{"compound": "three-step thermal ALD of Ni2Al3 with NiCl2, Al(CH3)3 and H2 pulses, in that order, on Al-terminated Ni2Al3(10-11)", "system": "doses: 10 Pa for 2 s then 100 Pa for 10 s then 100 Pa for 10 s, with 5 s purges", "method": "a mean-field microkinetic model on RPBE//rev-vdW-DF2 (worse than guessing on published processes)", "remark": "this model missed its lab check; growth may be false or begin too cold, as the functionals may put it too far downhill; growth from the precursor alone may be false; no growth of Ni2Al3; not yet steady", "net Al growth per cycle (100 °C) [atoms/nm²]": 0.00, "net Ni growth per cycle (100 °C) [atoms/nm²]": 0.010}
{"compound": "thermal ALD of CuAl2 on Al/Cu-terminated θ-CuAl2(101) from Cu(dmap)2, then AlH3(N(CH3)3)", "system": "doses: 10 Pa for 2 s then 100 Pa for 10 s, with 5 s purges, dmap: 1-dimethylamino-2-propoxide", "method": "a mean-field microkinetic model on r2SCAN+rVV10//rev-vdW-DF2 (worse than guessing on published processes)", "remark": "this model missed its lab check; the precursor already loosens a ligand as it lands; the model has no sink for the precursor's carbon, so any that stays limits growth; some by-products' volatility is assumed; saturation is unsure, as dense layers rebuild the surface; the cycles deposit an excess of the co-reactant's metal, off the film's composition, with solid Al2O3 favoured; the co-reactant alone keeps depositing its own metal", "net Al growth per cycle (100 °C) [atoms/nm²]": 3200, "net Cu growth per cycle (100 °C) [atoms/nm²]": 2.5, "net Al growth per cycle (200 °C) [atoms/nm²]": 260000, "net Cu growth per cycle (200 °C) [atoms/nm²]": 1.3}
{"compound": "thermal ALD of CuAl on Al/Cu-terminated η2-CuAl(001) (axes b < c < a) from Cu(P(CH3)3)Cp, then AlH3(N(CH3)3)", "system": "doses: 10 Pa for 2 s then 100 Pa for 10 s, with 5 s purges", "method": "a mean-field microkinetic model on r2SCAN+rVV10//rev-vdW-DF2 (worse than guessing on published processes)", "remark": "this model missed its lab check; the precursor already loosens a ligand as it lands; the model has no sink for the precursor's carbon, so any that stays limits growth; self-limited growth, off the film's composition; the amount may depend on the film's assumed reach", "net Al growth per cycle (100 °C) [atoms/nm²]": 3.5, "net Cu growth per cycle (100 °C) [atoms/nm²]": 8.7}
{"compound": "thermal atomic layer deposition of RuAl from Ru3(CO)12 followed by Al(CH3)3 on the mixed Al/Ru-terminated RuAl(110) surface", "system": "doses: 10 Pa for 2 s then 100 Pa for 10 s, with 5 s purges", "method": "a mean-field microkinetic model on optB88-vdW//rev-vdW-DF2 (worse than guessing on published processes)", "remark": "this model missed its lab check; growth from the precursor alone may be false; the model has no sink for the precursor's carbon, so any that stays limits growth; saturation is unsure, as dense layers rebuild the surface; no growth of RuAl, with solid C favoured; that may be false, as this functional puts deposition too far uphill", "net Al growth per cycle (400 °C) [atoms/nm²]": 0.00, "net Ru growth per cycle (400 °C) [atoms/nm²]": 0.00}